DFT results

LDA run on ordered Ta₀.₅Nb₀.₅N in Pmm2, superlattice period 4 + 4 (remark: doubtful: the k-points may have missed a band edge, or a crossing of bands) finished: computed electronic band gap = 0.45 eV
PBE run on ordered Hf₀.₅Ti₀.₅Ge in Pmma finished: computed electronic band gap = 0.00 eV